Calculated properties

With r²SCAN, we obtain for a Zn atom (bonded to 3 O; to 4 O without the defect; 3.49 Å from the defect) at interstitial H (charge -1; as a hydroxyl; nearest metals Zn at 2.2 Å, Zn at 2.3 Å, Zn at 2.4 Å, Zn at 2.4 Å and Zn at 2.5 Å) in amorphous In-Zn oxide (In:Zn = 1:5) (remark: such values missed their lab check; a learned potential made the glass; metals trap two of the electrons, and in HSE06 such forms are almost never as stable as charge +1; includes a lasting rearrangement of the glass) a ⁶⁷Zn quadrupolar coupling constant C_Q of 47.9 MHz and a quadrupolar asymmetry of 0.34.
Calculations on a Zn atom (bonded to 4 O; 3.42 Å from the defect) at an O vacancy (charge 0; the missing O was bonded to 2 Ga and 2 Zn; nearest metals Ga at 1.2 Å, Ga at 1.6 Å, Zn at 2.4 Å, Zn at 2.4 Å and Zn at 3.4 Å) in amorphous ternary oxide containing gallium and zinc in a mole ratio of 1 to 1 with r²SCAN (remark: such values missed their lab check; a learned potential made the glass) yield a ⁶⁷Zn quadrupolar coupling constant C_Q of 21.2 MHz and a quadrupolar asymmetry of 0.61.
With LAK on r2SCAN geometries, we obtain for a Zn atom (bonded to 3 O; to 4 O without the defect; 1.86 Å from the defect) at an O vacancy (charge +2; the missing O was bonded to 4 Zn; nearest metals Zn at 1.6 Å, Zn at 1.9 Å, Zn at 2.2 Å, Zn at 2.5 Å and Zn at 3.1 Å) in amorphous Ga-Zn oxide (Ga:Zn = 1:5) (remark: such values missed their lab check; a learned potential made the glass; includes a lasting rearrangement of the glass) a ⁶⁷Zn quadrupolar coupling constant C_Q of 45.8 MHz.
Calculations on a Zn atom (bonded to 4 O; 2.84 Å from the defect) at an O vacancy (charge +2; the missing O was bonded to 1 Ga and 3 Zn; nearest metals Zn at 2.0 Å, Zn at 2.5 Å, Zn at 2.8 Å, Zn at 2.8 Å and Ga at 3.0 Å) in amorphous indium gallium zinc oxide with an atomic ratio of In:Ga:Zn = 1:3:6 with HSE06 on r2SCAN geometries (remark: such values missed their lab check; a learned potential made the glass; includes a lasting rearrangement of the glass) yield a ⁶⁷Zn quadrupolar coupling constant C_Q of -13.8 MHz.
Calculations on a Zn atom (with a share of the trapped electrons; neighbours O at 1.95, 1.99 and 2.08 Å; nearest metal Zn at 2.48 Å; 1.68 Å from the defect) at an O vacancy (charge 0; the missing O was bonded to 4 Zn; nearest metals Zn at 1.6 Å, Zn at 1.7 Å, Zn at 1.8 Å, Zn at 2.4 Å and Zn at 3.4 Å) in amorphous In-Zn oxide (In:Zn = 1:2) with HSE06 on r2SCAN geometries (remark: such values missed their lab check; a learned potential made the glass; the sign means little, as η is near 1) yield a ⁶⁷Zn quadrupolar coupling constant C_Q of 17.1 MHz and a quadrupolar asymmetry of 0.95.
Calculations on a Zn atom (bonded to 4 O; 3.65 Å from the defect) at interstitial H (charge -1; as H on metal; nearest metals Zn at 1.7 Å, Ga at 1.7 Å, Ga at 2.8 Å, Ga at 3.0 Å and Ga at 3.4 Å) in amorphous ternary oxide containing gallium and zinc in a mole ratio of 2 to 1 with r²SCAN (remark: such values missed their lab check; a learned potential made the glass; usually not the lowest form at this charge) yield a ⁶⁷Zn quadrupolar coupling constant C_Q of 21.9 MHz and a quadrupolar asymmetry of 0.22.
With r2SCAN with semicore states, we obtain for a Zn atom (bonded to 4 O at 1.91 to 2.17 Å) in amorphous indium gallium zinc oxide with an atomic ratio of In:Ga:Zn = 2:1:3 (defect-free, quenched sample 5) (remark: such values missed their lab check; a learned potential made the glass) a ⁶⁷Zn quadrupolar coupling constant C_Q of -27.6 MHz.
With LAK on r2SCAN geometries, we obtain for a Zn atom (bonded to 4 O; 3.56 Å from the defect) at interstitial H (charge +1; as a hydroxyl; nearest metals Zn at 2.2 Å, Ga at 2.5 Å, Zn at 2.5 Å, Zn at 2.9 Å and Ga at 3.0 Å) in amorphous Ga-Zn oxide (Ga:Zn = 1:2) (remark: such values missed their lab check; a learned potential made the glass; the sign means little, as η is near 1) a ⁶⁷Zn quadrupolar coupling constant C_Q of -19.7 MHz.
Calculations on a Zn atom (bonded to 4 O; 2.89 Å from the defect) at interstitial H (charge +1; as a hydroxyl; nearest metals Zn at 2.5 Å, In at 2.6 Å, Zn at 2.7 Å, Ga at 2.9 Å and Zn at 2.9 Å) in amorphous indium gallium zinc oxide with an atomic ratio of In:Ga:Zn = 2:1:1 with LAK on r2SCAN geometries (remark: such values missed their lab check; a learned potential made the glass; includes a lasting rearrangement of the glass) yield a ⁶⁷Zn quadrupolar coupling constant C_Q of 24.3 MHz.
With HSE06 on r2SCAN geometries, we obtain for a Zn atom (bonded to 3 O; 2.86 Å from the defect) at interstitial H (charge -1; as H on metal; nearest metals Ga at 1.6 Å, Ga at 2.6 Å, Ga at 2.7 Å, Ga at 2.8 Å and Zn at 2.9 Å) in amorphous ternary oxide containing gallium and zinc in a mole ratio of 5 to 1 (remark: such values missed their lab check; a learned potential made the glass; usually not the lowest form at this charge) a ⁶⁷Zn quadrupolar coupling constant C_Q of 52.4 MHz.
Calculations on a Zn atom (bonded to 4 O and 1 H; to 4 O without the defect; 1.78 Å from the defect) at an O vacancy holding one H (charge -1; as H on metal; the missing O was bonded to 3 Ga and 1 Zn; nearest metals Ga at 1.5 Å, Ga at 1.8 Å, Zn at 2.2 Å, Ga at 2.4 Å and Zn at 3.4 Å) in amorphous In-Ga-Zn oxide (In:Ga:Zn = 1:4:1) with r²SCAN (remark: such values missed their lab check; a learned potential made the glass; it may ionize in a larger cell; metals trap two of the electrons, and in HSE06 such forms are almost never as stable as charge +1) yield a ⁶⁷Zn quadrupolar coupling constant C_Q of -26.3 MHz and a quadrupolar asymmetry of 0.73.
With r²SCAN, we obtain for a Zn atom (bonded to 3 O and 1 H; to 4 O without the defect; 1.67 Å from the defect) at an O vacancy with one H 3.4 Å away (charge -1; as H on metal; the missing O was bonded to 1 Ga and 2 Zn; the metals nearest to the vacant site are Zn at 1.6 Å, Zn at 1.7 Å, Zn at 2.1 Å, Zn at 2.2 Å and Zn at 3.3 Å) in amorphous indium gallium zinc oxide with an atomic ratio of In:Ga:Zn = 1:1:4 (remark: such values missed their lab check; a learned potential made the glass; it may ionize in a larger cell; metals trap two of the electrons, and in HSE06 such forms are almost never as stable as charge +1; includes a lasting rearrangement of the glass) a ⁶⁷Zn quadrupolar coupling constant C_Q of 42.0 MHz and a quadrupolar asymmetry of 0.28.
With r²SCAN, we obtain for a Zn atom (bonded to 4 O; 2.63 Å from the defect) at interstitial H (charge -1; as a hydroxyl; nearest metals Zn at 2.4 Å, In at 2.5 Å, Zn at 2.6 Å, Zn at 3.0 Å and In at 3.0 Å) in amorphous indium gallium zinc oxide with an atomic ratio of In:Ga:Zn = 2:1:2 (remark: such values missed their lab check; a learned potential made the glass; it may ionize in a larger cell; metals trap two of the electrons, and in HSE06 such forms are almost never as stable as charge +1; includes a lasting rearrangement of the glass) a ⁶⁷Zn quadrupolar coupling constant C_Q of 21.6 MHz and a quadrupolar asymmetry of 0.66.
With LAK on r2SCAN geometries, we obtain for a Zn atom (neighbours O at 1.90, 1.92 and 2.04 Å; H at 1.76 Å; nearest metal In at 3.03 Å; 1.71 Å from the defect) at an O vacancy holding one H (charge +1; as H on metal; the missing O was bonded to 2 In and 2 Zn; nearest metals Zn at 1.7 Å, Zn at 1.8 Å, In at 2.5 Å, In at 2.7 Å and Zn at 3.6 Å) in amorphous indium gallium zinc oxide with an atomic ratio of In:Ga:Zn = 3:1:1 (remark: such values missed their lab check; a learned potential made the glass) a ⁶⁷Zn quadrupolar coupling constant C_Q of -22.7 MHz and a quadrupolar asymmetry of 0.80.
With r2SCAN with semicore states, we obtain for a Zn atom (bonded to 4 O at 1.93 to 2.02 Å) in amorphous ternary oxide containing indium and zinc in a mole ratio of 1 to 3 (defect-free, quenched sample 7) (remark: such values missed their lab check; a learned potential made the glass) a ⁶⁷Zn quadrupolar coupling constant C_Q of 17.4 MHz.
Calculations on a Zn atom (bonded to 4 O; 2.25 Å from the defect) at an O vacancy holding two H (charge +2; as one H on metal and a hydroxyl; the missing O was bonded to 2 In and 2 Zn; nearest metals Zn at 1.9 Å, In at 2.1 Å, Zn at 2.6 Å, In at 3.0 Å and In at 3.6 Å) in amorphous In-Zn oxide (In:Zn = 1:1) with r²SCAN (remark: such values missed their lab check; a learned potential made the glass) yield a ⁶⁷Zn quadrupolar coupling constant C_Q of 15.2 MHz and a quadrupolar asymmetry of 0.83.